DFT results

When (100) cleavage through a layer of substitutional Ca on Cu sites in cubic copper (Cu) in No. 225 (Ca coverage 3.92 atoms nm⁻² or 1 per 4 primitive 1×1 cells, no net cell charge, cleavage through a 1.79 Å interlayer gap) is calculated with r²SCAN (remark: not checked against measurements), the energy per unit cross-sectional area to cleave into two relaxed surfaces is 1.796 J m-2. When cleavage fracture on (100) planes in orthorhombic disilicon dinitride oxide (Si₂N₂O) in No. 36 (sinoite, axes c < b < a, both surfaces O-terminated, the cut passing through an atomic plane whose atoms go partly to each side) is calculated with r2SCAN+rVV10 on r2SCAN geometries (remark: not checked against measurements; may depend on the slab's thickness; the clean faces are a reconstruction, which may need heat to form; the slab may have begun to change phase, so it may depend on the thickness), the Griffith work of fracture after relaxation in a 1×1 in-plane cell (both fracture surfaces together) is 4.79 J m-2. When (0001) cleavage through a layer of substitutional La on Co sites in hexagonal cobalt metal (Co) in No. 194 (La coverage 4.78 atoms nm⁻² or 1 per 4 primitive 1×1 cells, no net cell charge, cleavage through a 1.98 Å interlayer gap) is calculated with PBEsol (remark: not checked against measurements), the energy per unit cross-sectional area to cleave into two relaxed surfaces is 1.855 J m-2. We ran r²SCAN on cleavage fracture on (110) planes in tetragonal tantalum trialuminide (TaAl₃) in No. 139 (D022 structure, with a stepped cut in a cell of 5.42 × 8.50 Å) (remark: not checked against measurements) and found that its ideal work of separation to form two relaxed surfaces in the most favorable configuration found with r2SCAN is 4.07 J m-2. When cleavage fracture on (111) planes in cubic strontium monoxide (SrO) in No. 225 (fracture surfaces ending in Sr and O layers respectively, originally 1.49 Å apart) is calculated with PBEsol on rescaled r2SCAN geometries (remark: not checked against measurements; may depend on the slab's thickness), the Griffith work of fracture after relaxation in a 1×1 in-plane cell (both fracture surfaces together) is 6.88 J m-2 and the unrelaxed work of separation (both surfaces combined) is 7.61 J m-2. When cleavage on the (111) plane of GaP in F-43m (cut between atomic planes 2.36 Å apart, with Ga outermost on one side and P on the other) is calculated with PBEsol on rescaled r2SCAN geometries (remark: not checked against measurements; may depend on the slab's thickness), the Griffith work of fracture after relaxation in a 1×1 in-plane cell (both fracture surfaces together) is 3.19 J m-2 and the unrelaxed work of separation (both surfaces combined) is 3.24 J m-2. When cleavage fracture on (110) planes in cubic vanadium(III) nitride (VN) in No. 225 (both surfaces V–N terminated, initial interplanar distance 1.45 Å at the cleavage plane) is calculated with r²SCAN (remark: not checked against measurements; a lower magnetic state may have been missed; in r2SCAN the structure is unstable, or nearly so, even before it's strained; may depend on the slab's thickness; r2SCAN probably overstates the clean faces' magnetism), the Griffith work of fracture after relaxation in a 1×1 in-plane cell (both fracture surfaces together) is 2.83 J m-2. We ran PBEsol on rescaled r2SCAN geometries on (111) cleavage through a layer of substitutional Pt on Rh sites in cubic elemental rhodium (Rh) in No. 225 (Pt coverage 4.0 atoms nm⁻² or 1 per 4 primitive 1×1 cells, no net cell charge, cleavage through a 2.19 Å interlayer gap) (remark: not checked against measurements; may be of another magnetic state) and found that its energy per unit cross-sectional area to cleave into two relaxed surfaces is 4.67 J m-2. We ran PBEsol on rescaled r2SCAN geometries on cleavage on the (111) plane of CdS in F-43m (cut between atomic planes 2.54 Å apart, with Cd outermost on one side and S on the other) (remark: not checked against measurements; may depend on the slab's thickness) and found that its Griffith work of fracture after relaxation in a 1×1 in-plane cell (both fracture surfaces together) is 2.13 J m-2 and its unrelaxed work of separation (both surfaces combined) is 2.24 J m-2. When cleavage fracture on (01-12) planes in rhombohedral elemental antimony (Sb) in No. 166 (A7-type, interlayer spacing of 2.92 Å at the cleavage plane) is calculated with RPBE on rescaled r2SCAN geometries (remark: not checked against measurements; may depend on the slab's thickness), the Griffith work of fracture after relaxation in a 1×1 in-plane cell (both fracture surfaces together) is 0.345 J m-2.